Computed values

At the PET-OMat-S (machine-learned potential) level, Lu$_{2}$Ir$_{5}$B$_{4}$ [No. 69] shows a volume per atom of 13.7 Å³ per atom.

As measured, unstrained ZrTiO4 (orthorhombic, Pbcn) has a density of 5.15 g/cm³ (theoretical density from unit cell). At the r2SCAN level, ZrTiO4 [P2/c] (-3% biaxial strain in the (010) plane) shows a unit-cell edge length a of 4.760 angstrom, a b-axis lattice constant of 5.375 angstrom, a lattice parameter c of 4.901 angstrom, a ρ$_{calc}$ of 5.424 g cm⁻³, a mean distance to the closest neighbouring atom of 1.903 angstrom and a minimum distance from O to its nearest neighbors of 1.836 angstrom.

According to HSE06, MnCoP2 [P4/mmm] (at 6 GPa) has a volume per atom of 10.1 Å³ per atom.

At the PBEsol level, MoRu6 [C2/m] (-2.4% biaxial strain in the (001) plane) shows a volume per atom of 13.3 Å³ per atom.